* SrCaNH in R3m: hybrid DFT (HSE06) computed lowest direct bandgap 2.883 eV
* A15 V$_{3}$Ge in Pm-3n, -1% [001] uniaxial strain: DFT (r2SCAN) average DOS within approximately ±0.2 eV of the Fermi level 1.367 states/eV per atom, strain energy 0.278 meV atom⁻¹, applied uniaxial stress (σ > 0 for tension) -1.566 GPa